Calculated properties

Task: estimate the PBE+D3(BJ) result for a sheet of 2H-NbS2 [P63/mmc] (4 layers).
Answer: work function 6.09 eV

Task: estimate the r²SCAN+rVV10 result for a (001)-oriented W2MoSi6 surface [#21] (film 19.8 angstroms in thickness).
Answer: work function 4.24 eV

Task: estimate the r²SCAN+D3(BJ) result for a (0001)-oriented rhombohedral elemental antimony surface [#166] (film 14.7 angstroms in thickness) (remark: doubtful).
Answer: work function 4.31 eV
Measurements on Sb (rhombohedral, R-3m) find a work function of 4.55 eV.

Task: estimate the DFT-PBE result for a (11-20)-oriented HfNbN2 surface [#164] (film 7.5 angstroms in thickness).
Answer: work function 3.50 eV

Task: estimate the DFT-PBE result for a two-dimensional crystal of WMoS4.
Answer: work function 5.71 eV

Q: What does rVV10 give for phosphorus incorporated on the sulfur sublattice (PS) in a sheet of molybdenum(IV) sulfide (MoS2) (P doping level: 12.5%) (remark: doubtful)?
A: The work function is 6.00 eV.

Q: What does DFT (LDA) give for a (100)-oriented PtZnAl4 surface [#97] (film 9.2 angstroms in thickness)?
A: The work function is 4.26 eV.

Task: estimate the DFT-PBEsol result for a (001)-oriented cubic niobium(IV) carbide surface (film 4.4 angstroms in thickness).
Answer: work function 3.46 eV
Measurements on NbC (Fm-3m) find a work function of 4.02 eV (298 K).